First-principles data

Crystal  Symmetry  Case  Functional  Remark  Result
Cu1 Se2 Te2  P-1, #2  -  LDA  -  density of states N(E) averaged over approximately EF ± 0.4 eV 0.419 states/eV per atom
TiPt6Ga  P4/mmm  neutral Pt vacancy (next to 4 Ga and 8 Pt), 32-atom cell  GGA-PBEsol  -  density of states N(E) averaged over approximately EF ± 0.4 eV 0.483 states/eV per atom
B2 RuAl  Pm-3m  Pd substituting for Al, 1 in 16  MS0  -  density of states N(E) averaged over approximately EF ± 0.4 eV 0.750 states/eV per atom
ordered Sr₀.₅Ca₀.₅Pt₄B  P-31m, #162  neutral Pt antisite on the B site (PtB), 36-atom supercell  GGA-PBEsol  -  density of states N(E) averaged over approximately EF ± 0.4 eV 0.524 states/eV per atom
YMnNi₄ intermetallic  F-43m, #216  Sr-for-Y substitution (SrY), 1/4 substitution  SOGGA  -  density of states N(E) averaged over approximately EF ± 0.4 eV 0.851 states/eV per atom; spin polarization near the Fermi level -34.26 %; total spin magnetic moment of the cell 22.4 Bohr magnetons; maximum spin magnetic moment on a single atom 3.832 Bohr magnetons
CaMn₄Al₈ intermetallic  I4/mmm, #139  -  rMS-RPBEl  not the ground state; doubtful  density of states N(E) averaged over approximately EF ± 0.4 eV 0.661 states/eV per atom
Ba2AuTe2F2  P-4m2  neutral Ba vacancy, 28-atom cell  r²SCAN  -  density of states N(E) averaged over approximately EF ± 0.4 eV 0.482 states/eV per atom
ordered Sr₀.₅Ca₀.₅Ni₂Sn  P-6m2, #187  -  vdW-DF-cx  -  density of states N(E) averaged over approximately EF ± 0.4 eV 0.677 states/eV per atom